crystal, symmetry, system, theory, result, experiment
In2Cu3SnSb3, Cm, under uniaxial strain of -3% in the [010] direction, PBEsol, longitudinal stress in uniaxial tension (+) or compression (−) -0.264 GPa, -
Sc3Cu4, I4/mmm, biaxially strained by -1.6% in the (001) plane, PBEsol, atomic volume 15.8 A^3/atom, -
YAuO2, P63/mmc, -3% uniaxial strain along [11-20], PBEsol, computed min. direct gap 2.567 eV, -
CaPb3, Pm-3m, "-3% (001) biaxial strain, out-of-plane dimension fixed", LDA, computed band-gap energy 0.00 eV, "unstrained CaPb3 (L1_2, Pm-3m): band gap = 0 eV (a metal, no gap)"
In2AlTeSe2, Cm, -2% biaxial strain in the (001) plane, r²SCAN+D3(BJ), direction-averaged hole mass mh (harmonic mean) 0.344 m_0; E_strained − E_unstrained 6.961 meV per atom; mean in-plane stress σ∥ (positive = tensile) -1.881 GPa, -
Mo4Se2TeS5, Cm, -, rVV10, ΔEf -0.64 eV/atom, -
Hg3ZnSTeSe2, Amm2, -, r2SCAN, ΔEf -0.34 eV/atom, -
Mg3Sn3Se2Te4, C2/m, +2% uniaxial strain along [001], r2SCAN, atomic volume 28.4 A^3/atom, -
molybdenum dioxide, Pa-3, constrained to the RuO2 lattice, r2SCAN, N(E) within ~0.4 eV of EF 0.224 states/eV per atom; spin polarization near EF 78.49 %; VRH shear modulus G 132.1 GPa; aggregate Young's modulus Y (VRH) 358.2 GPa; elastic stiffness constant C11 557.1 GPa; elastic stiffness constant C12 344.5 GPa, -
LaAuPb, P63mc, -, SevenNet-l3i5 (machine-learned potential), elastic stiffness constant C44 25.94 GPa; Voigt-Reuss-Hill Poisson ratio ν_VRH 0.371; vL (polycrystal) 2.793 km/s; transverse acoustic velocity vT in polycrystalline form 1.264 km/s; θD from elastic constants 140.1 K, -
Ir3GaGe2, P6/mmm, -, HSE03, N(E) within ~0.2 eV of EF 0.312 states/eV per atom, -
Ag2BiAsSe4, Imma, -, PET-MAD-S 1.6 (machine-learned potential), ΔEf -0.18 eV/atom, -